We ran PBEsol ΔSCF on r2SCAN geometries on a Si-for-In substitution neighboring a Ge-for-In substitution in bixbyite indium oxide [Ia$\bar{3}$, cubic] (charge +2, on the In site with 6 O at 2.13 to 2.23 Å, atom: O with 1 Si at 1.69 Å and 2 In at 2.32 to 2.47 Å, 1.7 Å from the defect) (remark: such values missed their lab check) and found that its O 1s BE shift vs. pristine crystal is 1.02 eV.
When a free-standing 1.83 nm thick (100) film of Nb [Im-3m] (11 atomic layers, 300 K, current along [001]) is calculated with PBEsol on rescaled r2SCAN geometries (remark: not checked against measurements), the width-normalized ballistic conductance is 28.8 G₀/nm, the ballistic conductance per unit cross-sectional area is 1.24 ×10¹⁵ S/m², the Sharvin conductance per unit area relative to the bulk value is 0.625 and the ratio of electrical conductivity to that of the bulk for a common constant relaxation time is 0.494.